Simulation summary

Crystal	Space group	Case	Functional	Result	observed
BiVO4	P6222, No. 180	-	DFT (r2SCAN)	magnetization M 0.00 μB/atom	-
AlB8	C2/m, No. 12	-	DFT (r2SCAN)	E_form -0.03 eV atom⁻¹	-
NaHgAs	Pnma, No. 62	start: HSE06	G₀W₀@HSE06 with spin-orbit coupling	G₀W₀ margin of the topological class 0.74 eV; signed inversion gap at the G0W0 level (negative when bands are inverted) -0.74 eV; lasting inversion energy from one-shot GW -0.74 eV	-
V6ZnIn	P4/mmm, No. 123	-	DFT (r2SCAN)	rigidity modulus 49 GPa; tensile modulus 130 GPa	-
NbNi	Pmc21, No. 26	ISPIN = 1	DFT (r2SCAN)	mean atomic volume 14.0 Å³ per atom	-
Sc2Se3	Fddd, No. 70	-	hybrid DFT (HSE06)	theoretical bandgap 1.46 eV	band gap 2.13 eV
BiAl3O6	P-3, No. 147	-	r²SCAN+rVV10	ρ_calc 5.65 g/cm^3; signed distance to the hull of all other phases (positive above) 75 meV/atom; E_coh 5.89 eV atom⁻¹	-
CuSnOF7	P-1, No. 2	-	r²SCAN+rVV10	E_form -2.00 eV atom⁻¹	-
GeIr2O7	Pnna	-	r²SCAN+rVV10	max. atomic moment 0.30 μB; spontaneous magnetization 0.00 T; absolute spin polarisation at the Fermi level 0.00 %; energy of the lowest non-ferromagnetic order relative to the ferromagnetic state -16 meV per magnetic atom	-
Al3SbTe3	R3m, No. 160	-	DFT (r2SCAN)	mean atomic volume 31.0 Å³ per atom	-
NiIn2Te4	R-3m, No. 166	-	r²SCAN+rVV10	E(lowest collinear) − E(noncollinear) 0.0 meV per magnetic atom; energy lowering due to spin noncollinearity with the structure frozen 5.5 meV per magnetic atom; energy lowering from the most stable planar or collinear to a non-coplanar spin structure 0.0 meV per magnetic atom; stabilisation energy of the lowest-energy order found (collinear or non-collinear) with respect to the candidate's own magnetic order 0.0 meV per magnetic atom; net magnetic moment per magnetic atom with unconstrained spin directions 0.00 μB; magnetization allowing for noncollinear spins 0.00 T	-
Ag2CdGeO4	P2/c, No. 13	-	DFT (r2SCAN)	magnetization M 0.00 μB/atom	-
(101) Cs2AuBi surface	Cmme, No. 67	-	DFT (r2SCAN)	surface formation energy 0.17 J/m2	-
Sr2AuHg	Fm-3m, No. 225	-	r²SCAN+rVV10	magnetization M 0.00 μB/atom	-
PtHfTeSe6	P-3m1, No. 164	-	r²SCAN+rVV10	ρ_calc 7.36 g/cm^3; signed distance to the hull of all other phases (positive above) 22 meV/atom; E_coh 4.15 eV atom⁻¹; DOS(E_F) 0.05 per eV per atom	-
Mg12Bi7Sb	R-3, No. 148	-	DFT (r2SCAN)	signed distance to the hull of all other phases (positive above) 41 meV/atom	-